Calculated properties

compound; method; Hirshfeld atomic charge q(W) in the product [e]; Hirshfeld atomic charge q(Si) in the product [e]
gas-phase addition WO2Cl2 + SiCl(CH3)3 → WO(Si(CH3)3(O))Cl3; ωB97X-D3(BJ); 0.75; 0.45